DFT results

stannite Cu₂CdSiTe₄, As_Cd defect, 1 in every 4 substituted by r2SCAN -> unit-cell parameter a 6.209 angstrom, unit-cell edge length c 11.64 angstrom, average distance from the dopant site to its 4 nearest neighbors 2.826 angstrom, lattice volume change on a per-atom basis 0.197 %
Cd₂Zn₃S₅ (C2) by HSE06 -> unit-cell parameter a 12.47 angstrom, length of lattice vector b 5.614 angstrom, unit-cell edge length c 8.824 angstrom, ρ_calc 4.388 g/cc, mean nearest-neighbor separation 2.391 angstrom, β (conventional cell) 134.6 °
La₄Zn₃Si₅ (P6̄m2), In_Zn defect (site 2 of 2), 1 in every 9 substituted by r2SCAN -> unit-cell parameter a 4.209 angstrom, unit-cell edge length c 17.60 angstrom, average distance from the dopant site to its 3 nearest neighbors 2.557 angstrom, lattice volume change on a per-atom basis 1.138 %
CrRh₂ (I4/mmm) by r2SCAN -> unit-cell parameter a 2.663 angstrom, unit-cell edge length c 10.99 angstrom, ρ_calc 10.98 g/cc, mean nearest-neighbor separation 2.550 angstrom, shortest interatomic contact 2.550 angstrom
LiGaI4 (I-4) by HSE06 -> unit-cell parameter a 6.716 angstrom, unit-cell edge length c 11.43 angstrom
Sn2Ge2Si3 (P1), As substituting for Si (site 5 of 6), 1 in 12 by r2SCAN -> unit-cell parameter a 4.167 angstrom, length of lattice vector b 7.134 angstrom, unit-cell edge length c 12.31 angstrom, average distance from the dopant site to its 4 nearest neighbors 2.567 angstrom, lattice volume change on a per-atom basis 0.817 %
ScPd₂Ag (P4/mmm) by r2SCAN -> unit-cell parameter a 4.135 angstrom, unit-cell edge length c 3.800 angstrom
barite (BaSO₄), Cs_Ba defect, 1 in every 8 substituted by r2SCAN -> unit-cell parameter a 9.006 angstrom, length of lattice vector b 5.502 angstrom, unit-cell edge length c 7.242 angstrom, average distance from the dopant site to its 10 nearest neighbors 3.068 angstrom, lattice volume change on a per-atom basis 2.965 %